Within optB88-vdW, the (100) face of LaPtGa2 (space group No. 63) (slab thickness = 8.7 Å) is found to have a work function Φ of 3.74 eV. The (11-20) surface of BaCu2In (space group R-3m) (9.0 Å film) was studied in rev-vdW-DF2, where its work function Φ equals 3.34 eV. The (101) face of TaMo3 (space group No. 129) (slab thickness = 9.2 Å) was studied in r2SCAN+SOC, where its work function Φ equals 3.81 eV. The (10-10) face of Ba6NiAu (space group No. 163) (slab thickness = 13.3 Å) was studied in HSE06, where its work function Φ equals 2.33 eV. Within r²SCAN, the (100) face of Ta2PtPd4 (space group No. 12) (slab thickness = 8.9 Å) is found to have a work function Φ of 4.49 eV. Within LDA, the (110) face of IrNiCu2 (space group No. 99) (slab thickness = 3.7 Å) (remark: doubtful) is found to have a work function Φ of 5.04 eV. A film with its surfaces parallel to the (100) planes of BaCoSi2 (ca. 10 Å thick, in the ordered crystal's own setting) was studied in r²SCAN, where its work function Φ equals 2.89 eV. A (001) film of Pt3AgCu8 (about 13 Å thick ({111} on the underlying cubic axes)) was studied in PBEsol, where its work function Φ equals 4.98 eV.